First-principles data

[LDA] ordered Zr2PSe0.5S1.5 (#6): volume per atom = 19.9 Å^3/atom
[r2SCAN] Mg2AsCl (P4/mmm): volume per atom = 20.1 Å^3/atom
[HSE06] Hf2S (#194), [11-20] axis strained uniaxially by +1.2%: volume per atom = 19.5 Å^3/atom
[HSE06] SrCaTi2SnO8 (#8): volume per atom = 13.4 Å^3/atom